Computed values

Task: estimate the TASK on r2SCAN geometries result for 3C-SiC (space group F-43m) doped with 3.0×10²¹ cm⁻³ Sn occupying 6.25% of the C sites (neutral dopants in a periodic supercell, undoped r2SCAN lattice parameters, without SOC) (remark: not checked against measurements; the doped cell is a semimetal; the valence band edge is ill-defined).
Answer: calculated mean energy of the second-lowest impurity band in the gap (above the valence band edge) 0.89 eV, calculated bottom of the second-lowest impurity band in the gap (above the valence band edge) 0.53 eV, calculated top of the second-lowest impurity band in the gap (above the valence band edge) 1.31 eV, filling of the second-lowest impurity band in the gap 100 %, share on Sn of the second-lowest impurity band in the gap 33 % and share on Sn's neighbors of the second-lowest impurity band in the gap 19 %

Task: estimate the LAK on r2SCAN geometries result for β-Ga2O3 (C2/m) with Se on 2.78% of the O sites (1.6×10²¹ cm⁻³) (periodic array of neutral dopants, site beside 3 Ga (1 of them tetrahedral), at the undoped r2SCAN lattice, no spin-orbit coupling) (remark: not checked against measurements).
Answer: calculated mean energy of the second-lowest impurity band in the gap (above the valence band edge) 0.78 eV, calculated bottom of the second-lowest impurity band in the gap (above the valence band edge) 0.61 eV, calculated top of the second-lowest impurity band in the gap (above the valence band edge) 0.89 eV, filling of the second-lowest impurity band in the gap 100 %, share on Se of the second-lowest impurity band in the gap 36 % and share on Se's neighbors of the second-lowest impurity band in the gap 8 %